| formula | symmetry | method | result |
|---|---|---|---|
| Fe2Pt3Zn | P4/mmm, tetragonal | r²SCAN | ω_p 6.43 eV; r.m.s. Fermi speed 6.89 ×10⁵ m/s; resistivity–mean free path product (ρλ) 9.78 ×10⁻¹⁶ Ω m²; minimum plasma energy ħω_p 6.34 eV; max. plasma freq. 6.47 eV; ρλ along the most favorable axis 8.81 ×10⁻¹⁶ Ω m² |
| SrCaMnNbO6 | I-4m2, tetragonal | r2SCAN+U | formation energy -2.96 eV/atom |
| AuInGa4 | C2/m, monoclinic | r²SCAN | real permittivity ε′ at 633 nm -35; imaginary part of the dielectric function at 633 nm 25 |
| Rb2PaU2Se6 | C2/m, monoclinic | r2SCAN+rVV10 | m(Pa) 1.09 μB; m(U) 2.59 μB |